DFT results

When Sc-doped anatase TiO<sub>2</sub> (3 Sc substituting for Ti and 1 interstitial Sc per 12 formula units) (most stable configuration found, fully relaxed cell, P1 symmetry, ideal anatase axes with a ≤ b) is calculated with LDA (remark: the same calculation in r2SCAN+rVV10 missed its lab check; the cell is polar, so this may be a frozen ferroelectric's response), the ratio of the soft-mode dielectric strength to the ionic permittivity along c is 0.17.